Simulation summary

Q: What does DD-PBE0 on HSE06 geometries give for the point defect N_O in hafnon (HfSiO4) (charge +3, spin 1, about C1 symmetry) (remark: this charge is never the stable one; a lower, rearranged state exists)?
A: The summed spin population Σρ(Hf) is 0.02 electrons, the summed spin population Σρ(N) is 1.51 electrons, the summed spin population Σρ(O) is 0.46 electrons and the summed spin population Σρ(Si) is 0.02 electrons.